DFT results

* monoclinic PdNiSi2 (001) (P21/m), 17.5 Å film: DFT-r2SCAN density of states N(E) averaged over approximately EF ± 0.2 eV 0.342 states/eV per atom
* delta′-niobium nitride: DFT-PBEsol density of states N(E) averaged over approximately EF ± 0.2 eV 0.211 states/eV per atom, mean Fermi velocity ⟨vF⟩ 4.504 10⁵ m/s
* orthorhombic Nb2CN (010) (Pmmn), 6.6 Å film: DFT-PBE (remark: doubtful) density of states N(E) averaged over approximately EF ± 0.2 eV 0.472 states/eV per atom
* Li2MnCoAs2 (P-4m2): DFT-PBE (remark: doubtful) density of states N(E) averaged over approximately EF ± 0.2 eV 0.580 states/eV per atom, DOS spin polarization near EF 0.56 %, largest atomic spin magnetic moment 2.507 μB
* ZrN (P63/mmc): DFT-PBE density of states N(E) averaged over approximately EF ± 0.2 eV 0.260 states/eV per atom
* hexagonal aluminum diboride (11-20) (P6/mmm), 7.5 Å film: DFT-PBE density of states N(E) averaged over approximately EF ± 0.2 eV 0.176 states/eV per atom
* CuAu-I-type NiMn: DFT-PBE density of states N(E) averaged over approximately EF ± 0.2 eV 0.716 states/eV per atom, mean Fermi velocity ⟨vF⟩ 3.379 10⁵ m/s, DOS spin polarization near EF -61.25 %, largest atomic spin magnetic moment 3.535 μB
* monoclinic Pd2Ni3 (C2/m): DFT-PBE density of states N(E) averaged over approximately EF ± 0.2 eV 1.620 states/eV per atom, DOS spin polarization near EF -80.25 %, largest atomic spin magnetic moment 0.769 μB
* hexagonal molybdenum mononitride (10-10) (P63/mmc), 12.3 Å film: BLYP density of states N(E) averaged over approximately EF ± 0.2 eV 0.547 states/eV per atom
* CuTiO2 (R-3m), (11-20) surface, 5.8 Å film: DFT-PBE density of states N(E) averaged over approximately EF ± 0.2 eV 0.719 states/eV per atom
* Co3Ni2Si10 (C2/m), (001) surface, 8.0 Å film: DFT-r2SCAN density of states N(E) averaged over approximately EF ± 0.2 eV 0.466 states/eV per atom
* ScAu2, (001) film, about 13 Å thick, with Ag for the outermost Au: PBEsol+SOC (remark: doubtful) density of states N(E) averaged over approximately EF ± 0.2 eV 0.531 states/eV per atom
* trigonal dititanium carbide (11-20) (R-3m), 4.6 Å film: DFT-PBEsol density of states N(E) averaged over approximately EF ± 0.2 eV 1.206 states/eV per atom
* YB6 (Pm-3m), (111) surface, 7.0 Å film: DFT-PBEsol (remark: doubtful) density of states N(E) averaged over approximately EF ± 0.2 eV 0.096 states/eV per atom
* orthorhombic PdNiGe2 (100) (Pmn21), 5.2 Å film: DFT-PBE density of states N(E) averaged over approximately EF ± 0.2 eV 0.434 states/eV per atom
* AuPt, (110) film, about 8 Å thick, with Ti for the outermost Au: DFT-PBEsol density of states N(E) averaged over approximately EF ± 0.2 eV 0.854 states/eV per atom